When the band of the Hf-O stretch of OH bonded to Hf (one mode per cell) at the reacting site after the step O-Hf(NEtMe)(OH)2* + H2O → O-Hf(OH)3* + HNEtMe (earlier: Hf(NEtMe)4 binds at O-H and loses NEtMe as HNEtMe, then H2O replaces the grafted group's NEtMe with OH, releasing HNEtMe (twice)) on α-cristobalite SiO2(101) surface with 4.9 single silanol groups per nm² (1.6 nm² surface cell) is calculated with PBEsol (remark: such values missed their lab check in r2SCAN+rVV10; the product may have lower forms), the harmonic normal-mode frequency is 693 cm-1. When the 11 non-hydroxyl O atoms (those within 4 Å of the defect) at interstitial H (charge -1; as a hydroxyl; nearest metals In at 2.5 Å, In at 2.6 Å, In at 2.7 Å, Ga at 2.8 Å and Ga at 3.1 Å) in amorphous ternary oxide containing indium and gallium in a mole ratio of 2 to 1 is calculated with r2SCAN (remark: not checked against measurements; a learned potential made the glass; metals trap two of the electrons, and in HSE06 such forms are almost never as stable as charge +1; includes a lasting rearrangement of the glass; without the cell's charged background, about 0.2 eV higher per unit of positive charge), the average initial-state O 1s BE shift vs. the same atoms in the defect-free cell is 0.15 eV. When the reaction O-H* + O-Zr(C5H5)(NMe2)2* → (O)2Zr(C5H5)(NMe2)* + HNMe2 (later ligand exchange; following O-H* + ZrCp(NMe2)3 → O-Zr(C5H5)(NMe2)2* + HNMe2; the grafted Zr is bonded to one O of the surface; one surface proton has also moved) on a-Ta2O5 with 4.7 OH/nm² (1.27 nm² supercell) is calculated with r2SCAN+rVV10 (remark: one patch of a glass that a learned potential made; the saddle covers only a later part of the step; the saddle may be that of another motion; the starting surface has a lower form), the Bader net atomic charge on the reacting O atom, transition state is -1.25 e, the Bader net atomic charge on the reacting H atom, transition state is 0.45 e, the Bader net atomic charge on the reacting Zr atom, transition state is 2.37 e and the Bader net atomic charge on the reacting N atom, transition state is -1.15 e. When Si interstitial defect near the interface between SiO2 and the underlying Si3N4 (6.6 Å into the amorphous Si3N4 from interface 2, bonded to 4 N at charge +4, bonded to 1 H + 2 N + 1 Si at charge -2, Fermi level at the VBM of amorphous Si3N4, against Si) is calculated with r2SCAN (remark: one site in one model; includes a wider rearrangement of the stack; its rebonding leaves an atom further out short of a bond; the defect moves or rebonds away from this site; not converged with the cell's size; not checked against measurements), the ΔEf, charge state +4 is -2.91 eV. We ran harmonic transition-state theory on optB88-vdW//rev-vdW-DF2 on *CH3CH2I → *CH3CHI + *H on CH2CHCHCH2*-precovered Mo(110), 1.8 CH2CHCHCH2* nm⁻² (supercell area of 1.12 nm²) (remark: the same calculation in rev-vdW-DF2 missed its lab check on clean surfaces' barriers; the layer has a lower arrangement that the search missed; any barrier to entering the layer is left out; only an estimate, as no saddle converged; may be too fast, as any rise to the separated fragments isn't counted; a reactant or product has no intact minimum; further bonds break past the saddle) and found that its base-10 logarithm of the reaction probability per incident gas molecule at 300 °C, if not blocked by the layer is 0.0. When F on N's site next to Mn on Ga's site in wurtzite GaN (P63mc) (charge +1, spin 5/2, about Cs symmetry, nucleus: Ga with 4 N at 1.92 to 1.96 Å, 3.08 Å from the atom with the most spin, mean of 2 alike) is calculated with PBEsol on HSE06 geometries, the Voronoi atomic spin population ρ is 0.013 electrons. When a bilayer of GaSe-type Ga2SSe (Se-Ga-Ga-S from the bottom) on HfS2 in AbC BaaB stacking (sites lettered from the bottom, anions in capitals, strained to a common lattice) is calculated with HSE06 on r2SCAN+rVV10 geometries (remark: not checked against measurements), the calculated energy band gap is 1.46 eV. When a Ga atom (bonded to 4 O; 3.67 Å from the defect) at an O vacancy with one H 3.7 Å away (charge -1; as H on metal; the missing O was bonded to 1 In, 1 Ga and 1 Zn; the metals nearest to the vacant site are In at 2.2 Å, In at 2.6 Å, Ga at 3.3 Å, Zn at 3.6 Å and Ga at 3.8 Å) in amorphous phase of In-Ga-Zn-O with 2:1:1 cation stoichiometry is calculated with r2SCAN (remark: not checked against measurements; a learned potential made the glass; it may ionize in a larger cell; metals trap two of the electrons, and in HSE06 such forms are almost never as stable as charge +1; includes a lasting rearrangement of the glass; without the cell's charged background, about 0.2 eV higher per unit of positive charge; with the core hole its sign may differ), the Ga 1s binding energy shift in the initial-state approximation, relative to the Ga mean in the pristine film is -0.13 eV and the initial-state Ga 1s core-level binding energy shift relative to the same atom in the defect-free structure is -0.10 eV. We ran r2SCAN+rVV10 on a free-standing (101) film of 3 cation layers cut from rutile (P42/mnm) SnO2 (bare) (remark: this method missed its lab check) and found that its surface relaxation of the metal-layer spacing d_1,2 compared with the bulk crystal (first layer outermost, mean of both surfaces) is -1.3 %. We ran rev-vdW-DF2 on H replacing one Ni atom in the topmost atomic layer of the Ni-terminated (100) surface of δ-Ni2Si (axis setting b < a < c, H sits beside the vacancy centre, formation of the vacancy included) (remark: this method missed its lab check on pure metals) and found that its ΔE_seg (this site minus the equivalent site at 4.4 Å depth) is -1.48 eV. When the aqueous conversion of [As(C2O4)(OH)2]⁻ (seesaw, singlet, ligand bound by 2 carboxyl O) to [As(C2O4)(OH)2]⁻ (trigonal pyramidal, singlet, ligand bound by 1 carboxyl O) (ligand, in any protonation state: oxalate) is calculated with PBE0-D3(BJ)/SMD//B3LYP-D4 with no outer waters (remark: not checked against measurements), the standard Gibbs energy change (ΔG°, 25 °C) is 2.7 kJ/mol. When an In atom (bonded to 6 O; 3.31 Å from the defect) at an O vacancy with one H 2.6 Å away (charge -1; as H on metal; the missing O was bonded to 2 In and 2 Zn; the metals nearest to the vacant site are In at 1.6 Å, In at 1.9 Å, Zn at 2.6 Å, Zn at 2.7 Å and Zn at 2.9 Å) in amorphous phase of In-Ga-Zn-O with 5:1:6 cation stoichiometry is calculated with LAK on r2SCAN geometries (remark: such values missed their lab check, which had only other elements; a learned potential made the glass; it may ionize in a larger cell; metals trap two of the electrons, and in HSE06 such forms are almost never as stable as charge +1; the sign means little, as η is near 1), the ¹¹⁵In NMR quadrupolar coupling parameter C_Q is -121 MHz. We ran rev-vdW-DF2 on the reaction CH3OH* → CH3* + OH* on Co/Si-terminated CoSi2(110) (remark: not checked against measurements) and found that its energy change of the surface reaction, each species adsorbed on its own is -1.36 eV. We ran optB88-vdW//rev-vdW-DF2 on the reaction Ir(EtCp)(chd)* → Ir(chd)* + (EtCp)* on Ir(111) precovered with 5.6 CO per nm² (1.61 nm² cell, chd: 1,3-cyclohexadiene) (remark: the same calculation in rev-vdW-DF2 missed its lab check on clean surfaces' barriers; DFT didn't follow the whole path; the saddle is mainly another motion than the bond's breaking; the clean surface's value is doubtful) and found that its TS energy shift, covered minus clean surface, gas-referenced is 0.17 eV. We ran RPBE on a Si dangling bond (backed by one Ge, one O and one Si) near the interface of HfO2/SiO2 on Si0.5Ge0.5(001) strained to Si (0.4 Å into the Si0.5Ge0.5 from interface 4, the lower (001) face of Si0.5Ge0.5 against SiO2, total charge 0, reaction: among the atoms of Si• + HF, a step that breaks Hf-F and forms Si-F) (remark: one path at one site in one model; the reactants have a lower arrangement; the products have a lower arrangement; not checked against measurements) and found that its reaction energy is 0.73 eV. We ran rev-vdW-DF2//r2SCAN+rVV10 on the etch step *Al + *NH2 + HF(g) + NH3(g) → *Al-F + NH3(g) + NH3(g) (HF turning NH2 into NH3, with NH3 as the proton's relay) on NH2/H-terminated AlN(10-10) (one NH2 per surface Al, one H per surface N) (cell area 0.93 nm²) (remark: not checked against measurements) and found that its E_coads (both molecules before reaction, negative when bound) is -1.11 eV, its reaction energy ΔEr (free reactants → free products) is -1.37 eV and its reaction energy ΔEr (free reactants to adsorbed products, desorption excluded) is -1.33 eV.